Simulation summary

compound & symmetry & case & method & bulk modulus [GPa] & measured \\
\hline
Ca2GeO4 & Pbam, No. 55 & - & MACE-MPA-0 (machine-learned potential) & 124 & - \\
fcc Pd & - & - & MS2 & 202 & bulk modulus 180.8 GPa (300 K) \\
SrNbO3 & Pm-3m, No. 221 & cell parameters taken from SrFeO3 & DFT-PBE & 344 & - \\
Sc2SeTe2 & R3m & - & PBE+D3(BJ) & 36 & - \\
Cu2InAlO5 & P63/mmc, No. 194 & - & MACE-MPA-0 (machine-learned potential) & 147 & - \\
Sc3In2AlN6 & P3m1, No. 156 & - & PET-OMAD-S (machine-learned potential) & 191 & - \\
matlockite-type BaFCl & P4/nmm, No. 129 & - & SevenNet-l3i5 (machine-learned potential) & 38 & bulk modulus 62 GPa \\
InAu2Sb3 & Imm2, No. 44 & - & PET-MAD-S 1.6 (machine-learned potential) & 61 & - \\
PtCo2Pd5 & Pm, No. 6 & - & MACE-MPA-0 (machine-learned potential) & 178 & - \\
rock-salt TiN & Fm-3m, No. 225 & - & DFT (LDA) & 325 & bulk modulus 270 GPa (polycrystal, 298 K) \\
LuZnTlC2 & P-4m2, No. 115 & - & SevenNet-0 (machine-learned potential) & 82 & - \\
NdFe3B4 & Pm, No. 6 & - & MACE-MPA-0 (machine-learned potential) & 141 & - \\
RuNbO4 & P21/c, No. 14 & - & MACE-MPA-0 (machine-learned potential) & 207 & - \\
MgCuF3 & P2/m, No. 10 & - & PET-MAD-S 1.6 (machine-learned potential) & 58 & - \\
KRu2S6 & Fd-3m, No. 227 & - & MACE-MPA-0 (machine-learned potential) & 44 & - \\
Nb2V2CN3 & Cmmm, No. 65 & - & PET-MAD-S 1.6 (machine-learned potential) & 281 & - \\